First-principles data

When SnC (R3m) is calculated with rev-vdW-DF2, the ΔHf is 1.21 eV per atom. We ran PET-OMat-S (machine-learned potential) on NaGaSeTe (No. 160) (remark: doubtful: it includes the strain energy of another functional's geometry) and found that its ΔHf is -0.19 eV per atom. We ran LDA on LiBiO3 (No. 148) (remark: doubtful: it includes the strain energy of another functional's geometry) and found that its ΔHf is -1.46 eV per atom. We ran PBE+D3(BJ) on InBiSe (No. 156) and found that its ΔHf is -0.16 eV per atom. When MgHf2Zr (No. 25) is calculated with PBE (remark: doubtful: it includes the strain energy of another functional's geometry), the ΔHf is 0.09 eV per atom. When Ru2Si5 (P4/mmm) is calculated with PBE, the ΔHf is -0.26 eV per atom. We ran revPBE on LiSr3TaO6 (No. 167) and found that its ΔHf is -2.69 eV per atom. When CaGeCl4 (P4/nmm) is calculated with optB88-vdW, the ΔHf is -1.70 eV per atom. Experiment gives Rb2TiCl6 (Fm-3m) a formation enthalpy of -1767 kJ/mol. When K2PtCl6-type Rb2TiCl6 is calculated with SCAN, the ΔHf is -2.12 eV per atom. When ordered Mg0.5Zn0.5O (No. 156) is calculated with vdW-DF-cx, the ΔHf is -2.18 eV per atom. When ScTaFeCo (No. 99) is calculated with PBEsol (remark: doubtful: it includes the strain energy of another functional's geometry), the ΔHf is -0.25 eV per atom. We ran PBEsol on Sr2TiBiO6 (No. 123) and found that its ΔHf is -2.47 eV per atom. When sulvanite-type Cu3TaTe4 is calculated with PET-OMAD-S (machine-learned potential), the ΔHf is -0.20 eV per atom. We ran PBE+D3(BJ) on Tl4O3 (No. 11) and found that its ΔHf is -0.67 eV per atom. When ZrTiWN3 (No. 156) is calculated with PBE, the ΔHf is -1.09 eV per atom. We ran LDA on a sheet of In2TaNbP4Br4 (remark: doubtful: it includes the strain energy of another functional's geometry) and found that its ΔHf is -0.38 eV per atom. We ran r2SCAN on InCrO3 (R3c) (remark: doubtful: it includes the strain energy of another functional's geometry) and found that its ΔHf is -2.10 eV per atom. In the lab, RuO2 (P42/mnm) shows a formation enthalpy of -72.8 kcal/mol (298 K). When RuO2 (No. 136) is calculated with vdW-DF2, the ΔHf is -1.37 eV per atom. When LiCoGa2 (No. 225) is calculated with SevenNet-0 (machine-learned potential), the ΔHf is -0.31 eV per atom. When NbReS2Se2 (No. 187) is calculated with PBEsol (remark: doubtful: it includes the strain energy of another functional's geometry), the ΔHf is -0.65 eV per atom. When HfSnSi2O8 (No. 71) is calculated with rSCAN (remark: doubtful: it includes the strain energy of another functional's geometry), the ΔHf is -2.66 eV per atom. When HfNbN2 (C2/m) is calculated with MS2 (remark: doubtful: it includes the strain energy of another functional's geometry), the ΔHf is -1.52 eV per atom. When CrCuAs (No. 189) is calculated with r2SCAN (remark: not the ground state; doubtful: it includes the strain energy of another functional's geometry), the ΔHf is -0.13 eV per atom. We ran MACE-MPA-0 (machine-learned potential) on HfMnB (No. 189) and found that its ΔHf is -0.61 eV per atom.